Calculated properties

The reaction O-Fe(C5H5)* + H2O + H2O → O-Fe(OH)* + CpH + H2O (co-reactant's ligand exchange; following O-H* + FeCp2 → O-Fe(C5H5)* + CpH; the grafted Fe is bonded to one O and one OH of the surface) on α-cristobalite SiO2(101) with 4.9 single Si-OH groups per nm² (1.63 nm² cell) was studied in RPBE//r2SCAN+rVV10 (remark: not checked against measurements), where its adsorption energy of both molecules together, before reaction, negative if bound equals -0.60 eV, its reaction energy from separated reactants to separated products equals 0.10 eV, its energy of the adsorbed products relative to the separated reactants, before desorption equals -1.06 eV and its energy cost of releasing both volatile products from the surface into the gas phase equals 1.17 eV.